DFT results

DD-PBE0 on HSE06 geometries gives the Li(i)-Fe(Ga) complex in gallium nitride (charge 0, spin 2, about Cs symmetry, nucleus: Ga with 4 N at 1.92 to 1.95 Å, 3.01 Å from the atom with the most spin) a ⁶⁹Ga quadrupolar coupling constant C_Q of -6.85 MHz and a Voronoi spin population of the atom of 0.008 electrons.